{"compound": "β-Si3N4(0001) with 6.0 NH2 and 6.0 NH per nm²", "system": "reaction N-SiH2Cl* + NH3 + NH3 → N-SiH2(NH2)* + NH3·HCl (co-reactant's ligand exchange; following N-H* + SiH2Cl2 → N-SiH2Cl* + HCl; the grafted Si is bonded to one NH of the surface), 1.50 nm² cell", "method": "transition-state theory on rev-vdW-DF2//r²SCAN+rVV10", "remark": "r2SCAN+rVV10 missed its lab check on barriers; the products lie above the transition state", "base-10 logarithm of the rate constant (s⁻¹) at 100 °C, with the adsorbed state as the initial state": 6.8, "base-10 logarithm of the rate constant (s⁻¹) at 200 °C, with the adsorbed state as the initial state": 7.9, "base-10 logarithm of the rate constant (s⁻¹) at 300 °C, with the adsorbed state as the initial state": 8.7, "base-10 logarithm of the rate constant (s⁻¹) at 400 °C, with the adsorbed state as the initial state": 9.2}
{"compound": "bare Ta(110)", "system": "reaction AlMe3 → AlMe2* + Me* (dissociative adsorption), 1.23 nm² cell", "method": "transition-state theory on rev-vdW-DF2//r²SCAN+rVV10", "remark": "r2SCAN+rVV10 missed its lab check on barriers; a barrierless path may exist; a lower path may exist", "base-10 logarithm of the rate constant (s⁻¹) at 100 °C, with the adsorbed state as the initial state": 10.6, "base-10 logarithm of the rate constant (s⁻¹) at 200 °C, with the adsorbed state as the initial state": 11.1, "base-10 logarithm of the rate constant (s⁻¹) at 300 °C, with the adsorbed state as the initial state": 11.4, "base-10 logarithm of the rate constant (s⁻¹) at 400 °C, with the adsorbed state as the initial state": 11.6}